Simulation summary

| compound | symmetry | case | method | remark | result |
|---|---|---|---|---|---|
| iridium(111) carrying a quarter monolayer of oxygen in fcc hollows, (2×2) | - | band of the bend of CH bonded to two C, Ir and Pt (mixed with the rock of CH2 bonded to C and Ir; the 4th highest in wavenumber of 4 such; 2 modes per cell) at the reacting site after the step Pt(MeCp)Me3 → C9H15Pt* + H* (Pt(MeCp)Me3 dissociates at a C-H bond of the ring's methyl), cell area 1.0 nm² | r²SCAN+rVV10 | the product may have lower forms | share of the assigned vibration in the band 37 % |
| zirconium replacing one tantalum atom 3.3 Å below the nitrogen-terminated (101̄1) face of ε-phase TaN | - | - | RPBE on rescaled rev-vdW-DF2 geometries | the same calculation in rev-vdW-DF2 missed its lab check on pure metals | E_sub (Zr replacing Ta, solid Zr and Ta as references) -0.55 eV |
| amorphous Ga2O3 | - | Ga atom (with a share of the trapped electrons; neighbours O at 1.87, 1.88 and 1.91 Å; nearest metal Ga at 2.40 Å; 3.31 Å from the defect) at interstitial H (charge -1; as a hydroxyl; nearest metals Ga at 2.3 Å, Ga at 2.3 Å, Ga at 2.4 Å, Ga at 2.5 Å and Ga at 2.9 Å) | r²SCAN | such values missed their lab check; a learned potential made the glass; metals trap two of the electrons; includes a lasting rearrangement of the glass | C_Q(⁷¹Ga) -24.2 MHz; EFG asymmetry parameter η 0.35 |
| Ge(100)-(2×1):H with one H per dimer atom | - | etch step (*Ge)2(*GeH)Ge• + SF4(g) → (*Ge)2(*GeH)GeF + SF3(g) (the dangling bond taking F from SF4), 1.28 nm² surface cell | HSE06-D3(BJ)//r²SCAN+rVV10 | this method missed its lab check on barriers; semilocal DFT tends to lower or remove radicals' barriers | reaction barrier measured from the adsorbed initial state 0.61 eV; ΔE_TS vs. isolated reactants 0.23 eV; maximum energy increase from any state to any later state along the reaction path, counting desorption 0.61 eV |
| interstitial Y in a-SiOₓ with stoichiometry parameter x = 1.5 | - | energetically preferred site of each cell, arithmetic mean over cells | r²SCAN | not checked against measurements; the glass is a bond-switching model | (3+/+) defect level above the top of the valence band 0.24 eV; (+/0) defect level above the top of the valence band 2.09 eV |
| Ga-Zn-O in the amorphous phase (Ga:Zn at. ratio 1:5) | - | Zn atom (neighbours O at 1.93, 1.96 and 1.98 Å; H at 1.76 Å; nearest metal Ga at 2.97 Å; 1.76 Å from the defect) at an O vacancy holding one H (charge 0; as H on metal; the missing O was bonded to 2 Ga and 1 Zn; nearest metals Ga at 1.8 Å, Ga at 1.8 Å, Zn at 1.9 Å, Zn at 3.3 Å and Zn at 3.4 Å) | LAK on r²SCAN geometries | not checked against measurements; a learned potential made the glass; it may ionize in a larger cell; the isotropic part lacks core polarization; this form is never the stable one in HSE06 | isotropic HFCC of ⁶⁷Zn -10.2 MHz; ⁶⁷Zn hyperfine principal value (smallest in magnitude) -7.4 MHz; intermediate-magnitude principal value of the ⁶⁷Zn hyperfine tensor -10.5 MHz; principal ⁶⁷Zn hyperfine coupling constant of largest magnitude -12.8 MHz |
| near-interfacial C_i defect in the Al₂O₃-on-4H-SiC(0001) structure | - | 0.7 Å into the amorphous Al2O3 from interface 1, the Si face, (0001), of 4H-SiC against Al2O3, bonded to 1 C + 3 Si at charge +2, bonded to 4 Si at charge -2 | TASK | one site in one model; includes a wider rearrangement of the stack; the defect moves or rebonds away from this site; its depth differs with its charge; the same calculation in HSE06 missed its lab check | effective Hubbard correlation energy U of the defect at charge +1 -1.79 eV |
| atomic I adsorbed on Ni-terminated δ-Ni2Si(100) (axes b < a < c) precovered with 5.7 I per nm² | - | surface cell area 1.05 nm² | r²SCAN+rVV10//rev-vdW-DF2 | the same calculation in rev-vdW-DF2 missed its lab check on clean surfaces | ΔE_ads (negative for stable adsorption) -2.50 eV; change in adsorption energy relative to the clean surface (positive = weaker binding) 0.74 eV |
| the reaction NiCp(NO)* + H* → Ni(NO)* + CpH* on Si-terminated NiSi2(111) precovered with 7.8 H per nm² | - | 1.15 nm² cell | harmonic transition-state theory on rev-vdW-DF2 | this method missed its lab check on clean surfaces' barriers; the layer rearranges into a higher form than its reference, and a lower one may exist; the surface itself rearranges; DFT didn't follow the whole path; may be too fast, as any rise to the separated fragments isn't counted | log10 of the forward rate constant in site⁻¹ s⁻¹ at 200 °C and unit coverages 4.3; log10 of the forward rate constant in site⁻¹ s⁻¹ at 300 °C and unit coverages 5.8; log10 of the forward rate constant in site⁻¹ s⁻¹ at 400 °C and unit coverages 6.8 |
| uncovered (111) face of aluminum | - | band of the symmetric N-C stretch of CH3 bonded to N (one mode per cell) at the reacting site after the step SiMe3* → SiMe2* + Me* (earlier: SiMe3(NMe2) dissociates at its bond to NMe2), cell area 1.1 nm² | rev-vdW-DF2 | not checked against measurements; the product may have lower forms | infrared intensity I_⊥ (per cell, field perpendicular to the surface plane) 12 km/mol |
| SiO₂(101) (α-cristobalite, 4.9 single silanols/nm²) | - | band of the O-H stretch of hydrogen-bonded OH bonded to Si (one mode per cell) at the reacting site before the step O-HfCl2(OH)* + H2O → O-HfCl(OH)2* + HCl (earlier: HfCl4 binds at O-H and loses Cl as HCl, then H2O replaces the grafted group's Cl with OH, releasing HCl), cell area 1.6 nm² | GGA-PBEsol | not checked against measurements; rough, from few k-points | infrared band strength per cell, summed over the two in-plane axes 1700 km/mol |
| an extra O atom in amorphous TaB2 | - | in one cell, at the most stable site, with nearby atoms B 1.49, Ta 2.07, Ta 2.14, Ta 2.17 Å away, without zero-point energy | r²SCAN | not checked against measurements; a most stable site has a host atom moved to another place, and a lower one may have been missed; a learned potential made the glass | energy of solution per solute atom at the most favorable site with respect to gas-phase triplet O₂ -2.18 eV |
| hexagonal niobium diboride (NbB₂) | No. 191 | B-site Bi | r²SCAN | - | Bader charge on Bi -0.57 e; atomic magnetic moment of bismuth 0 μ_B; Ω_rel 25.4 Å³; closest Bi-B contact 2.16 Å; closest Bi-Nb contact 2.69 Å |
| OH-terminated α-Al₂O₃(0001) with 15.3 bridging OH nm⁻² | - | band of the antisymmetric C-H stretch of CH2 bonded to C and Zn (mixed with the antisymmetric C-H stretch of CH3 bonded to C; one mode per cell) at the reacting site after the step O-SiMe3* + ZnEt2 → O-ZnEt* + SiMe3Et (earlier: SiMe3(NMe2) binds at O-H and loses NMe2 as HNMe2), cell area 1.4 nm² | GGA-PBEsol | not checked against measurements; another conformer than in r2SCAN+rVV10; the product may have lower forms; rough, from few k-points | infrared band strength per cell, summed over the two in-plane axes 60 km/mol |
| short-circuited Ru(0001)/Hf₀.₅Zr₀.₅O₂(111)/Ru(0001) capacitor with a polar Pca2_1 film | - | 6 cation planes thick, ordered alloy, hcp Ru strained to fit the film, abrupt single-domain model, polarization counted from cubic fluorite, with Hf in place of all the outermost cations at its top interface, at the bottom electrode | TASK on r²SCAN+rVV10 geometries | the same calculation in r2SCAN+rVV10 missed its lab check; includes any change in the interface's bonding | Δφ_Bn on switching P from pointing toward the electrode to pointing away from it -0.24 eV |
| amorphous HfSiO4 | - | reaction Hf-O + CH3OH → Hf-OCH3 + H-O of one molecule with one Hf-O bond, at one 2.11 Å bond picked as typical, with the attacked Hf bonded to 6 O, and the leaving O to 1 Si and 2 Hf at angles of 92° and 135° to the bond, with the molecule beside it, before it reacts | r²SCAN+rVV10 | a learned potential made the glass | q_Bader(attacked Hf) 2.69 e; atoms-in-molecules (AIM) net charge of the leaving oxygen -1.49 e; Bader charge of the oxygen from the molecule -1.22 e; QTAIM charge of the transferred H atom 0.66 e |
| ZB indium(III) phosphide | - | pair made of P-site S and antisite P on the In sublattice, charge +1, C3v symmetry, atom: the defect's P, with 3 P as neighbours | r²SCAN | further local modes may be missing | ω_E (stiffest axis, all other atoms clamped) 294 cm^-1; Einstein-oscillator wavenumber ν̃_E for one atom vibrating along its second-stiffest axis in an otherwise rigid lattice 294 cm^-1; ν̃_E (softest axis, all other atoms fixed) 262 cm^-1 |
| In-Zn-O in the amorphous phase (In:Zn at. ratio 1:5) | - | Zn atom (with a share of the trapped electrons; neighbours O at 1.92 and 1.98 Å; nearest metal Zn at 2.49 Å; 3.0 Å from the defect) at interstitial H (charge -1; as a hydroxyl; nearest metals Zn at 2.4 Å, Zn at 2.4 Å, Zn at 2.4 Å, Zn at 2.6 Å and Zn at 2.7 Å) | r²SCAN | a learned potential made the glass; metals trap two of the electrons, and in HSE06 such forms are almost never as stable as charge +1; includes a lasting rearrangement of the glass | increase in s-electron count within the atomic sphere relative to the same atom without the defect 0.12 |
| RuH(PF₃)₂* → Ru(PF₃)₂* + H* on Al/Ru-terminated RuAl(110) | - | - | RPBE//rev-vdW-DF2 | the saddle has no imaginary mode on a rigid slab | E_a from the adsorbed reactant 0.00 eV |
| polar orthorhombic (Pca21) HfO2 with Er on 6.25% of the cation sites and compensating vacancies on 1.56% of the O sites | - | (111) film at +2% biaxial strain, one quasi-random Hf30Er2O63 cell, lowest unconstrained path found for polarization reversal in 32 formula units | HSE06 on r²SCAN+rVV10 geometries | the saddle is unconfirmed; 4f levels left out | theoretical band gap (at the transition state) 5.51 eV |
| wz-GaN:Zn,Ge with 8.33% Zn and 8.33% Ge as percentages of all cation sites | - | zero external stress, single Ga₄₀Zn₄Ge₄N₄₈ SQS cell, concerted ferroelectric switching via layered hexagonal geometry | r²SCAN | not checked against measurements | energy barrier for polarization reversal 461.2 meV per formula unit; energy of the switched state referenced to the as-built state, dopants staying on the same sites 1.0 meV per formula unit; spontaneous polarization P_s (half the switched charge along c) 133.5 μC cm⁻² |
| an O vacancy with added 2 H near the interface of amorphous SiO2 on β-Ga2O3(-201) | - | 1.0 Å into the β-Ga2O3 from interface 1 | r²SCAN | one site in one model; the passivant doesn't stay bonded at the defect; its depth differs with its charge; the same calculation in HSE06 missed its lab check | defect transition energy (+2/0) measured upward from the top of the β-Ga₂O₃ valence band 2.71 eV |
| near-interface V_C at the polar faces of 4H-SiC under nitrided SiO₂ | - | 1.3 Å into the 4H-SiC from interface 1, the Si face, (0001), of 4H-SiC against nitrided SiO2, at a site bonded to 4 Si | HSE06 | one site in one model; this method missed its lab check | ε(0/-1) − E_VBM, 4H-SiC 2.81 eV; 0/-1 transition level below the CBM of 4H-SiC 0.33 eV; Fermi level above the amorphous SiO₂ VBM at which charge states 0 and -1 have equal formation energy 5.35 eV; (0/-1) charge transition level below the CBM of amorphous SiO₂ 2.12 eV; ε(-1/-2) − E_VBM, 4H-SiC 3.12 eV; -1/-2 transition level below the CBM of 4H-SiC 0.01 eV |
| Nb | Im-3m | Ir migration by the vacancy mechanism, on Nb's site, paired with a vacancy of Nb | optB86b-vdW on r²SCAN geometries | the same calculation in r2SCAN missed its lab check on differences between solutes | intrinsic diffusion activation energy (equilibrium vacancies) 4.43 eV; activation energy of diffusion at a fixed vacancy concentration 1.63 eV |
| antipolar Pbca-HfO₂ with 6.25% of the host cations replaced by neodymium and 1.56% of the oxygen sites left vacant to compensate | - | polar-phase (001) in-plane lattice, ε_∥ = 0%, this phase in its lowest-energy epitaxial orientation, single quasirandom Hf₃₀Nd₂O₆₃ supercell | r²SCAN+rVV10 | not checked against measurements | smallest of the three pseudocubic lattice parameters 5.041 Å; b_pc (a_pc ≤ b_pc ≤ c_pc) 5.078 Å; longest edge of the pseudocubic cell 5.258 Å |
| the gas-phase oxidative addition CoCl2 + CH4 → CoH(CH3)Cl2 | - | - | r²SCAN-D4//ωB97X-D3(BJ) | the same calculation in ωB97M-V missed its lab check on activation energies | enthalpy of activation at 298 K (doublet pathway, from separated reactants) 136.5 kJ mol⁻¹ |
| In-Zn-O in the amorphous phase (In:Zn at. ratio 5:1) | - | O atom (bonded to 4 In at 2.11 to 2.19 Å), defect-free quenched configuration #3 | LAK on r²SCAN geometries | such values missed their lab check; a learned potential made the glass; the sign means little, as η is near 1 | nuclear quadrupole coupling constant C_Q of ¹⁷O 1.29 MHz |
| In-Ga-O in the amorphous phase (In:Ga at. ratio 3:1) | - | O vacancy (charge +1) | r²SCAN | not checked against measurements; a learned potential made the glass; such forms are almost never the stable ones; most sites may ionize in a larger cell | second-moment width √M_2 of the whole EPR spectrum from In, Ga and H hyperfine couplings (mean value for 16 sites) 151.9 mT; rms width of the whole ESR spectrum from In, Ga and H hyperfine splittings (smallest of 16 sites) 61.4 mT; rms width of the whole ESR spectrum from In, Ga and H hyperfine splittings (largest of 16 sites) 547.3 mT; spread in overall ESR rms width from combined In, Ga and H hfs (1σ over 16 sites) 126.4 mT |
| prereactive complex in the gas-phase abstraction reaction of GaF₃ with SiCl₃ forming GaF₂ and SiCl₃F | - | in the doublet electronic state | r²SCAN-D4//ωB97X-D3(BJ) | not checked against measurements | ΔH(298 K) relative to separated reactants -55.8 kJ mol⁻¹ |
| monoclinic ZrO2 | P21/c | Sc on Zr's site next to Ta on Zr's site, charge -1, spin 1/2, about C1 symmetry, nucleus: O with 1 Zr at 2.02 Å, 1 Ta at 2.03 Å and 1 Sc at 2.17 Å, 2.03 Å from the atom with the most spin | r²SCAN on HSE06 geometries | - | nuclear quadrupole coupling constant of ¹⁷O -1.29 MHz; ∫(ρ↑ − ρ↓) dV over the atom's Voronoi cell 0.030 electrons |
| bixbyite In2O3 | Ia-3 | Sn on In's site next to Zn on In's site, charge +1, spin 1/2, on the In site with 6 O at a mean 2.19 Å and the In site with 6 O at a mean 2.19 Å, about C1 symmetry, nucleus: In with 6 O at 2.12 to 2.26 Å, 2.26 Å from the atom with the most spin | HSE06 | a lower, rearranged state exists | indium-115 quadrupole coupling constant eQV_zz/h 170 MHz; EFG asymmetry parameter η 0.53; ∫(ρ↑ − ρ↓) dV over the atom's Voronoi cell -0.006 electrons; s-orbital spin population in the atom's PAW sphere -0.003 electrons; local p-channel spin population (PAW-sphere projection) -0.005 electrons; N_d↑ − N_d↓ in the atom's PAW sphere -0.001 electrons |
| a bilayer of PtSSe (S-Pt-Se from the bottom) on SnS2 sliding from AbC AbC to AbC BcA stacking | - | sites lettered from the bottom, anions in capitals, strained to a common lattice | optB86b-vdW | not checked against measurements; sensitive to the choice of valence shells | AbC AbC stacking interlayer binding energy 22.67 meV/Å²; sliding barrier out of AbC AbC stacking 29.12 meV per unit cell; sliding barrier per area out of AbC AbC stacking 2.529 meV/Å²; sliding activation energy out of AbC BcA stacking 18.19 meV per unit cell; maximum interlayer shear stress for sliding out of AbC AbC stacking 600 MPa |